DFT results

F/Si(100)-(2×1) with F-Si-Si-F dimers, etch step (*Si)2(*SiF)SiF + F2(g) → (*Si)2SiF2 + *SiF2 (F2 breaking the Si-Si dimer bond; doped with P; P in place of a subsurface Si, two bonds from the site), 1.18 nm² cell
functional: HSE06-D3(BJ)//r2SCAN+rVV10
remark: a state is metallic, and so sensitive to the k-mesh; its electronic state is in doubt; its k-points omit Γ, so the gap may be too wide
calculated E_gap (thin slab, incl. surface states, before reaction): 0.00 eV

α-cristobalite SiO2(101) with 4.9 single silanols per nm², reaction O-H* + BCl3 + H2O → O-BCl2* + HCl + H2O (first ligand exchange), 1.63 nm² cell
functional: HSE06-D3(BJ)//r2SCAN+rVV10
calculated energy gap of the unreacted thin slab including surface states: 7.75 eV
vacuum-aligned highest occupied eigenvalue of the initial slab: -9.19 eV
energy of the slab's lowest unoccupied state relative to the vacuum level before reaction: -1.44 eV
calculated thin-slab Eg including surface states after reaction and desorption of any gaseous byproduct: 7.54 eV
E_HOMO − E_vac of the slab after the reaction step with any gaseous product removed: -9.03 eV
slab LUMO energy relative to vacuum after the reaction step (any gaseous product removed): -1.49 eV

(10-10) surface of AlN, otherwise clean, reaction Al(CH3)2* + H* → AlCH3* + CH4(g) (elimination from an adsorbed fragment; the group's CH3 leaves with the other site's H) at two bonded surface atoms (Al-H and N-Al(CH3)2), 1.23 nm² cell
functional: HSE06-D3(BJ)//r2SCAN+rVV10
remark: its k-points omit Γ, so the gap may be too wide; the saddle covers only a later part of the step; the surface rearranged as it relaxed
calculated thin-slab band gap with surface states for the activated complex: 2.49 eV

hydroxylated MgO(111), with 13.1 bridging OH per nm², reaction O-H* + O-Mg(OH)* → (O)2Mg* + H2O (condensation; following O-H* + MgCp2 → O-Mg(C5H5)* + CpH and then O-Mg(C5H5)* + H2O → O-Mg(OH)* + CpH; the grafted Mg is bonded to one O and two OH of the surface), 0.91 nm² cell
functional: r2SCAN+rVV10
calculated energy gap of the unreacted thin slab including surface states: 3.24 eV

H/Ge(100)-(2×1) with H-Ge-Ge-H dimers, etch step (*Ge)2(*GeH)Ge(OH) + H2O(g) + NH3(g) → (*Ge)2Ge(OH)2 + *GeH2 + NH3(g) (H2O breaking the Ge-Ge dimer bond, with NH3 as the proton's relay), 1.28 nm² cell
functional: HSE06-D3(BJ)//r2SCAN+rVV10
remark: its k-points omit Γ, so the gap may be too wide
calculated E_gap (thin slab, incl. surface states, before reaction): 1.75 eV
pre-reaction highest occupied energy level of the slab with respect to vacuum: -5.12 eV
slab LUMO energy vs. vacuum before the reaction step: -3.37 eV

amorphous Si2N2O surface with 1.7 NH2/nm², 3.4 OH/nm² and 3.4 NH/nm², etch step (*N)(*O)2Si(OH) + H2O(g) + H2O(g) → (*N)(*O)Si(OH)2 + *OH + H2O(g) (H2O breaking the Si-O back bond, with a second H2O as the proton's relay), at the Si that starts bonded to O at 1.62, O at 1.63, O at 1.63 and N at 1.71 Å, whose 1.63 Å bond breaks, 1.18 nm² cell
functional: r2SCAN+rVV10
remark: its edge-sharing tetrahedra may be unusually reactive; one patch of a glass that a learned potential made; one site of one small amorphous model; the surface is metastable, as it has a lower form
calculated band gap Eg of the thin slab after reaction (surface states included, any gas-phase product removed): 4.38 eV

pristine amorphous Al2O3, etch step *AlCl + HCl(g) → *AlCl-Cl + H (on 1 Cl) (HCl splitting its H-Cl bond; once the site has reacted with 1 HCl), at a site with one Al that starts bonded to O at 1.71, O at 1.79, O at 1.82 and Cl at 2.11 Å, 1.11 nm² cell
functional: HSE06-D3(BJ)//r2SCAN+rVV10
remark: one patch of a glass that a learned potential made
calculated E_gap (thin slab, incl. surface states, before reaction): 5.37 eV
pre-reaction highest occupied energy level of the slab with respect to vacuum: -8.25 eV
slab LUMO energy vs. vacuum before the reaction step: -2.89 eV
calculated electronic band gap of the thin slab in the transition structure, with surface states included: 5.35 eV

monolayer MoS2, with one top S in 16 missing, etch step XeF2(g) → F (held as an anion, near the surface but with no covalent bond to it) + F (on 3 Mo) + Xe (near the surface, with no covalent bond to it) (XeF2 breaking its Xe-F bond), 1.40 nm² cell
functional: HSE06-D3(BJ)//r2SCAN+rVV10
remark: its electronic state is in doubt; its k-points omit Γ, so the gap may be too wide
calculated post-reaction thin-slab bandgap (products adsorbed, surface states included): 0.37 eV